r2SCAN+rVV10 gives the reaction OH* + MeOH → OMe* + H2O (surface group's replacement) on hydroxylated wurtzite ZnO(0001) (5.6 bridging OH nm⁻²) (lateral cell area of 1.08 nm²) (remark: the polar slab has an unscreened field; the saddle may be that of another motion) a Bader partial charge of the reacting hydrogen atom at the transition state of 0.64 e.

r2SCAN+rVV10 gives the reaction O-H* + O-AlMe2* → (O)2AlMe* + CH4 (later ligand exchange; following O-H* + AlMe3 → O-AlMe2* + CH4; the grafted Al is bonded to one O and one OH of the surface) on hydroxylated monoclinic HfO₂(1̄11) surface bearing 2.3 terminal OH and 2.3 bridging OH per nm² (lateral cell size 1.31 nm²) (remark: charges from the smooth valence density) an AIM charge of the reacting H atom in the transition structure of 0.42 e, an AIM charge of the reacting O atom in the transition structure of -1.39 e, an AIM charge of the reacting Al atom in the transition structure of 2.39 e and an AIM charge of the reacting C atom in the transition structure of -0.62 e.